{"compound": "Ni3Zn", "space_group": "I4/mmm", "method": "r2SCAN+rVV10", "mean Fermi velocity [10⁵ m/s]": 2.636, "spin polarisation near the Fermi level [%]": -65.61, "largest spin moment on one atom [μB]": 0.694}
{"compound": "monoclinic ordered Sn0.25Si0.75O2", "space_group": "C2, monoclinic", "system": "(001) biaxial strain, ε∥ = +4.5%, ε⊥ = 0", "method": "HSE06@PBE", "remark": "doubtful: the cells may differ in a second way, such as a distortion that only some of them made, so their differences needn't come from the stated change", "calculated band gap [eV]": 5.49}